FeCoF₆ (#2) | r2SCAN+U | electron density-of-states effective mass: 11 m_e | electron effective density of states (Nc) at 300 K: 9.6e+20 per cm³ | ΔE to next CB (same spin): 0.17 eV | energy separation to the opposite-spin conduction band minimum: 1.48 eV | hole mass: 7.9 m_e | valence-band density-of-states effective mass: 8.8 m_e
C₄H₇N₇O₄ (#2) | r2SCAN+rVV10 | electron density-of-states effective mass: 8.0 m_e | electron effective density of states (Nc) at 300 K: 5.7e+20 per cm³ | energy difference between the first and second conduction bands: 0.01 eV | hole mass: 8.5 m_e | valence-band density-of-states effective mass: 7.2 m_e | NV (300 K): 4.8e+20 per cm³
Sn₂InAgBr₆ (#146) | r2SCAN+rVV10 | electron density-of-states effective mass: 1.3 m_e | electron effective density of states (Nc) at 300 K: 3.9e+19 per cm³ | energy difference between the first and second conduction bands: 0.07 eV | hole mass: 0.49 m_e | valence-band density-of-states effective mass: 0.46 m_e | NV (300 K): 7.9e+18 per cm³
Rb₂SeBr₄Cl₂ (#139) | r2SCAN+rVV10 | electron density-of-states effective mass: 1.1 m_e | electron effective density of states (Nc) at 300 K: 2.8e+19 per cm³ | energy difference between the first and second conduction bands: 1.15 eV | hole mass: 1.2 m_e | valence-band density-of-states effective mass: 2.9 m_e | NV (300 K): 1.2e+20 per cm³